Calculated properties

[DFT-HSE06] Np-Al compound NpAl₃ (space group Pm-3m, no. 221), point defect La(Np), 1 in every 8 substituted: net spin magnetic moment per cell = 4 μB, largest atomic spin magnetic moment = 3.839 μB
[DD-r2SCANH] H₆AsNO₄ (space group I-42d, no. 122), point defect S(N), 1 in every 4 substituted: net spin magnetic moment per cell = 1 μB
[DFT-PBEsol] Zn₂GeO₄ (space group I4₁/amd, no. 141), point defect B(Ge), 1 in every 4 substituted (remark: doubtful: the moment doesn't fit the electron count, so bands are partly filled on this k-mesh): net spin magnetic moment per cell = 0.571 μB, largest atomic spin magnetic moment = 0.072 μB
[DFT-PBEsol] IrAlF₆ (iridium aluminum fluoride) (space group R-3, no. 148), neutral point defect v(Ir), 32 atoms/cell: net spin magnetic moment per cell = 3 μB, largest atomic spin magnetic moment = 0.493 μB
[BEEF-vdW] KCuTe (potassium copper telluride) (space group P6₃/mmc, no. 194), point defect Pb(Cu), 1 in every 8 substituted (remark: doubtful: the moment doesn't fit the electron count, so bands are partly filled on this k-mesh): net spin magnetic moment per cell = 0.667 μB, largest atomic spin magnetic moment = 0.156 μB
[DFT-PBEsol] TlAlI4 (space group P21/c), Se substituting for I (site 1 of 4), 1 in 16: net spin magnetic moment per cell = 1 μB, largest atomic spin magnetic moment = 0.269 μB
[PBEsol+U] InGaZnO₄ (indium gallium zinc oxide) (space group R3m, no. 160), point defect Rh(Ga), 1 in every 4 substituted: net spin magnetic moment per cell = 2 μB, largest atomic spin magnetic moment = 1.359 μB
[DFT-PBEsol] MgSO₄ (space group Pmn2₁, no. 31), point defect Ag(Mg), 1 in every 4 substituted (remark: doubtful): net spin magnetic moment per cell = 0.500 μB, largest atomic spin magnetic moment = 0.237 μB
[HSE06+D3(BJ)] Bi₂Sb₂STe₅ (space group Cm, no. 8), neutral point defect Sb(Te) (site 5 of 5), 30 atoms/cell (remark: doubtful): net spin magnetic moment per cell = 0.500 μB, largest atomic spin magnetic moment = 0.081 μB
[PBEsol+D3] epsilon-InSe, point defect Cl(Se) (site 1 of 2), 1 in every 16 substituted (remark: doubtful: the moment doesn't fit the electron count, so bands are partly filled on this k-mesh): net spin magnetic moment per cell = 0.556 μB, largest atomic spin magnetic moment = 0.089 μB
[DFT-PBEsol] Li₄Sr₃Ge₂N₆ (space group C2/m, no. 12), neutral point defect v(Ge), 45 atoms/cell (remark: doubtful: the moment doesn't fit the electron count, so bands are partly filled on this k-mesh): net spin magnetic moment per cell = 3.818 μB, largest atomic spin magnetic moment = 0.773 μB
[HISS] Ti-Ir-Rh compound TiIr₆Rh (space group Fm-3m, no. 225), point defect Co(Rh), 1 in every 4 substituted (remark: doubtful): net spin magnetic moment per cell = 0.150 μB
[r2SCAN+D3(BJ)] ferroelectric LiNbO3 (space group R3c), In substituting for Li, 1 in 8 (remark: doubtful: the moment doesn't fit the electron count, so bands are partly filled on this k-mesh): net spin magnetic moment per cell = 0.741 μB, largest atomic spin magnetic moment = 0.104 μB
[DFT-PBEsol] WMo4S4Se6, As substituting for S (site 4 of 4) in a sheet, 25% As (remark: doubtful): net spin magnetic moment per cell = 0.203 μB, largest atomic spin magnetic moment = 0.054 μB
[HISS] ZnMoF6, Fe substituting for Mo in a sheet, 1 in 4: net spin magnetic moment per cell = 10 μB, largest atomic spin magnetic moment = 4.333 μB
[BEEF-vdW] ScOF (space group P4₁2₁2, no. 92), point defect Cl(O), 25% Cl doping: net spin magnetic moment per cell = 1 μB, largest atomic spin magnetic moment = 0.294 μB
[mBEEF] tetragonal AgGaS₂, substitutional vanadium on the Ag site, 1 in every 8 substituted: net spin magnetic moment per cell = 3.926 μB, largest atomic spin magnetic moment = 2.922 μB
[DFT-PBEsol] Zn6SSe2Te3 (space group P3m1), neutral Zn vacancy (site 1 of 6), 36-atom cell (remark: doubtful): net spin magnetic moment per cell = 0.251 μB, largest atomic spin magnetic moment = 0.031 μB
[SOGGA] NiTl₂OsO₆ (nickel thallium osmium oxide) (space group Fm-3m, no. 225), neutral point defect v(O), 40 atoms/cell (remark: not the ground state; doubtful: the moment doesn't fit the electron count, so bands are partly filled on this k-mesh): net spin magnetic moment per cell = 5.876 μB, largest atomic spin magnetic moment = 1.520 μB
[DFT-PBEsol] La2Sn2O7 (space group Fd-3m), Pr substituting for La, 1 in 8: net spin magnetic moment per cell = 2 μB, largest atomic spin magnetic moment = 1.853 μB
[vdW-DF-C09] NaAgF₆ (sodium silver fluoride) (space group R-3, no. 148), neutral point defect v(Na), 32 atoms/cell: net spin magnetic moment per cell = 1 μB, largest atomic spin magnetic moment = 0.106 μB
[DFT-PBEsol] Zn₃Al₂O₆ (zinc aluminum oxide) (space group R3m, no. 160), neutral point defect v(Zn) (site 1 of 3), 44 atoms/cell (remark: doubtful: the moment doesn't fit the electron count, so bands are partly filled on this k-mesh): net spin magnetic moment per cell = 1.75 μB, largest atomic spin magnetic moment = 0.368 μB
[DFT-r2SCAN] TaNO (space group C2/m), Ge substituting for Ta (next to 3 N and 3 O), 1 in 12: net spin magnetic moment per cell = 1 μB, largest atomic spin magnetic moment = 0.545 μB
[SCAN+rVV10] Li₃TaO₄ (lithium tantalum oxide) (space group P2/c, no. 13), point defect Zn(Li) (site 3 of 3), 1 in every 12 substituted: net spin magnetic moment per cell = 0.999 μB, largest atomic spin magnetic moment = 0.238 μB
[DFT-r2SCAN] RbK3Cu2As2 (space group Pm), neutral As vacancy (8-fold site), 32-atom cell: net spin magnetic moment per cell = 1 μB, largest atomic spin magnetic moment = 0.052 μB
[DFT-r2SCAN] CaTi2O4-type MgAl₂O₄, point defect Ru(Al), 1 in every 12 substituted: net spin magnetic moment per cell = 1 μB, largest atomic spin magnetic moment = 0.678 μB
[DFT (LDA)] Al₃NP₂ (space group Imm2, no. 44), point defect Ge(N), 1 in every 9 substituted (remark: doubtful): net spin magnetic moment per cell = 0.000 μB, largest atomic spin magnetic moment = 0.000 μB
[DFT-HSE06] Cu₄MnTe₄ (copper manganese telluride) (space group I-42m, no. 121), point defect Re(Mn), 1 in every 4 substituted: net spin magnetic moment per cell = 12.15 μB, largest atomic spin magnetic moment = 4.367 μB
[r2SCAN+rVV10] Mn₂Cr₃FeO₈ (manganese chromium iron oxide) (space group R-3m, no. 166), neutral point defect v(Mn), 28 atoms/cell: net spin magnetic moment per cell = 11 μB, largest atomic spin magnetic moment = 4.064 μB
[DFT-r2SCAN] Bi₂Se₃O₁₀ (space group C2/c, no. 15), point defect Mn(Se) (3-fold site), 1 in every 6 substituted: net spin magnetic moment per cell = 3 μB, largest atomic spin magnetic moment = 2.490 μB
[r2SCAN+D3(BJ)] In₂AlP₂As (space group P3m1, no. 156), point defect Cd(In) (site 1 of 4), 1 in every 16 substituted (remark: doubtful: the moment doesn't fit the electron count, so bands are partly filled on this k-mesh): net spin magnetic moment per cell = 0.556 μB, largest atomic spin magnetic moment = 0.070 μB
[PBEsol+D3(BJ)] Ca₂AsH (space group Cmcm, no. 63), neutral point defect v(As), 32 atoms/cell (remark: doubtful: the moment doesn't fit the electron count, so bands are partly filled on this k-mesh): net spin magnetic moment per cell = 0.886 μB, largest atomic spin magnetic moment = 0.022 μB